compound  system  method  remark  shortest Al–Al bond [angstrom]  longest Al–Al bond length [angstrom]  substrate–adsorbate bond distance d(Al–N) [angstrom]
bare Al(111)  surface Al atom (bonded to 9 Al, and to N of the adsorbate; 0.1 Å above the adsorbate-free surface's top heavy atom; one of 2 alike) beside the adsorbed product of the step NH3 → NH2* + H* (NH3 dissociates at a bond to H), coverage 0.91 per nm²  r2SCAN+rVV10  the product may have lower forms  2.78  3.01  1.99